formula, theory, remark, d(Zr-H) to the leaving ligand in the reactant [angstrom], total Wiberg-Mayer bond index to the leaving ligand, relaxed force constant of the bond that breaks [N/m], total Bader charge of the departing ligand in the reactant complex [e], De (frozen fragment geometries) [kJ mol⁻¹]
gas-phase reaction ZrH → Zr + H, PBE0-D3(BJ), spin-orbit coupling is treated only roughly; a ground state's spin is unsure, 1.859, 0.90, 148, -0.57, 283
gas-phase reaction ZrH3 → ZrH2 + H, PBE0-D3(BJ), -, 1.856, 0.89, 157, -0.57, 301